Computed values

amorphous HfO2 with 6.7 OH per nm², reaction CoCp(CO)2 → Co(CO)2* + C5H5* (CoCp(CO)2 = dicarbonyl(cyclopentadienyl)cobalt), 1.19 nm² cell, gas at 10 Pa by transition-state theory on optB88-vdW//r2SCAN+rVV10 (remark: r2SCAN+rVV10 missed its lab check on sticking probabilities; a lower path may exist; one patch of a glass that a learned potential made; the saddle may be that of another motion; with estimated vibrations) → log10 of the rate constant of the reaction from the adsorbed state in s⁻¹ (250 °C) -7.8
SiOCH, modeled as methylated amorphous SiO2 with 2.8 Si-CH3 and 1.4 OH per nm², reaction O-H* + Ru(EtCp)(dmpd) → O-Ru(EtCp)* + Hdmpd (Ru(EtCp)(dmpd) = (2,4-dimethylpentadienyl)(ethylcyclopentadienyl)ruthenium) at a full inhibitor layer of bis(dimethylamino)dimethylsilane (bound by SiMe2(NMe2)2 + H* → SiC4H12N* + C2H7N; 0.7 per nm²), cell footprint 1.45 nm², gas pressure set to 10 Pa by transition-state theory on r2SCAN+rVV10 (remark: not checked against measurements; a spectator ligand has slipped on or left its metal; from a constrained structure, not a true saddle; one patch of a glass that a learned potential made; the slab may have a lower form; the top may be a constrained point on the way into the layer; with estimated vibrations) → log10 of the rate constant of the reaction from the adsorbed state in s⁻¹ (250 °C) -3.4, log10 of the reverse rate constant in s⁻¹ (250 °C) 5.7
clean (111) surface of copper, reaction Ru(dmpd)2 → Ru(dmpd)* + dmpd* (Ru(dmpd)2 = bis(2,4-dimethylpentadienyl)ruthenium) at a full inhibitor layer of butanethiol (bound by BuSH → C4H9S* + ½ H2; 6.1 per nm²), cell footprint 1.48 nm², gas pressure set to 10 Pa by transition-state theory on optB88-vdW//r2SCAN+rVV10 (remark: not checked against measurements; a surface atom is drawn up, over an unknown barrier; from a constrained structure, not a true saddle; with estimated vibrations) → log10 of the rate constant of the reaction from the adsorbed state in s⁻¹ (250 °C) -22.9
a-MoO3 with 4.1 OH/nm² (Mo native oxide model), reaction O-H* + Ru(EtCp)2 → O-Ru(EtCp)* + EtCpH (Ru(EtCp)2 = bis(ethylcyclopentadienyl)ruthenium) at a full inhibitor layer of 3-hexyne (bound by hexyne + H* → C6H11*; 2.7 per nm²), less one molecule per cell,, cell footprint 1.46 nm², gas pressure set to 10 Pa by transition-state theory on rev-vdW-DF2//r2SCAN+rVV10 (remark: not checked against measurements; an unconfirmed saddle; one patch of a glass that a learned potential made; with estimated vibrations) → log10 of the rate constant of the reaction from the adsorbed state in s⁻¹ (250 °C) -6.6
0.50 ML O/W(110) in the (2×1) phase (3-fold hollow sites), reaction Ru(tmm)(CO)3 → Ru(tmm)(CO)2* + CO* (Ru(tmm)(CO)3 = tricarbonyl(trimethylenemethane)ruthenium) at a full inhibitor layer of (dimethylamino)trimethylsilane (bound by SiMe3(NMe2) → SiC3H9* + C2H6N*; 1.2 per nm²), less one molecule per cell,, cell footprint 1.70 nm², gas pressure set to 10 Pa by transition-state theory on rev-vdW-DF2//r2SCAN+rVV10 (remark: not checked against measurements; from a constrained structure, not a true saddle; other bonds change too; the top may be a constrained point on the way into the layer; with estimated vibrations) → log10 of the rate constant of the reaction from the adsorbed state in s⁻¹ (250 °C) 6.6, log10 of the reverse rate constant in s⁻¹ (250 °C) 10.4, log10 of the forward rate per site in s⁻¹, ignoring the reverse reaction (250 °C) -1.5
clean TiN(100) surface, reaction Mo(CO)6 → Mo(CO)5* + CO* at a full inhibitor layer of hexanethiol (bound by HexSH → C6H13S* + ½ H2; 5.6 per nm²), less one molecule per cell,, cell footprint 1.78 nm², gas pressure set to 10 Pa by transition-state theory on optB88-vdW//r2SCAN+rVV10 (remark: not checked against measurements; from a constrained structure, not a true saddle; with estimated vibrations) → log10 of the rate constant of the reaction from the adsorbed state in s⁻¹ (250 °C) -53.0
clean (111) surface of platinum, reaction [C4H7O]* + Hf(NMe2)4 → NMe2* + [C4H7O]Hf(NMe2)3* (Hf(NMe2)4 = tetrakis(dimethylamido)hafnium) at a full inhibitor layer of butanal (bound by butanal → C4H7O* + ½ H2; 5.4 per nm²), less one molecule per cell,, cell footprint 1.67 nm², gas pressure set to 10 Pa by transition-state theory on optB88-vdW//r2SCAN+rVV10 (remark: not checked against measurements; from a constrained structure, not a true saddle; the reference layer relaxed to a lower form; with estimated vibrations) → log10 of the rate constant of the reaction from the adsorbed state in s⁻¹ (250 °C) -6.3
H–Si(110) (every top-layer Si singly H-terminated), reaction Si3H8 → SiH(SiH3)2* + H* (opening one of the surface's Si-Si bonds), cell footprint 1.25 nm², gas pressure set to 10 Pa by transition-state theory on ωB97M-V//r2SCAN+rVV10 (remark: r2SCAN+rVV10 missed its lab check on sticking probabilities; with estimated vibrations) → log10 of the rate constant of the reaction from the adsorbed state in s⁻¹ (250 °C) -15.1